DFT results

near-interface Si dangling bond backed by three Si, Si2N2O on Si(001), 1.0 Å into the Si from interface 2, total charge -1, reaction: Si-H + H in a bond of the channel → bare Si + H2; HSE06 hybrid DFT (remark: one path at one site in one model; the bonds that change differ from those named; the products have a lower arrangement; this method missed its lab check); energy of the final state relative to the neutral dangling bond alone, H2 in the gas and an electron at the conduction edge of Si: 0.68 eV